First-principles data

formula; space group; case; method; calculated Eg [eV]
Sn3Zn2Te5; R-3m; -; LDA; 0.00
Nb₂Te₉; C2/c; -; HSE06+D3(BJ); 0.85
Pd2CuIn; P4/mmm; -1% biaxial strain in the (110) plane; HSE06; 0.00
EuMgAl₃; I-4m2; -; HSE06; 0.00